First-principles data

According to DFT-r2SCAN, Bi1 Ni1 Se1 (P213) has a highest phonon energy of 25 meV.
According to PBEsol on HSE06 bands, n-type carriers in beta-Ga2O3 (C2/m) (remark: The power factor isn't converged with the carriers' mesh of wavevectors) has a highest phonon energy of 98 meV.
At the PBEsol + spin-orbit coupling level, Mo3 Ta1 (Immm) shows a highest phonon energy of 33 meV.
At the DFT-r2SCAN level, Zr6Ni16Si7 G-phase shows a highest phonon energy of 50 meV.
According to DFT-r2SCAN, Ti4GeSi3 (P21/m) has a highest phonon energy of 58 meV.
At the PBEsol on HSE06 bands + spin-orbit coupling level, valence-band holes in cristobalite-like GeSe2 (I-42d) shows a highest phonon energy of 39 meV.
According to DFT-r2SCAN, ZrGeTe (P4/nmm) has a highest phonon energy of 31 meV.
At the DFT-r2SCAN level, ThPt (Cmcm) shows a highest phonon energy of 17 meV.
At the DFT-r2SCAN level, N2 Ti1 Zr1 (R-3m) shows a highest phonon energy of 69 meV.
According to DFT-r2SCAN, rock salt ZrC (Fm-3m) has a highest phonon energy of 84 meV.
At the DFT-r2SCAN level, Al4 Co1 Ge2 Y2 (I4/mmm) shows a highest phonon energy of 52 meV.
According to PBEsol + spin-orbit coupling, Bi1 Mg1 Zr1 (P4/nmm) has a highest phonon energy of 30 meV.
At the PBEsol on HSE06 bands + spin-orbit coupling level, valence-band holes in Al3 Ga1 Sb4 (P-43m) shows a highest phonon energy of 41 meV.
According to DFT-r2SCAN, Mo3 Nb2 Ta1 (P4/mmm) has a highest phonon energy of 32 meV.
According to PBEsol on HSE06 bands, valence-band holes in argutite (GeO2) has a highest phonon energy of 102 meV.
According to DFT-r2SCAN, Al1 Ni2 Ta1 (Fm-3m) has a highest phonon energy of 40 meV.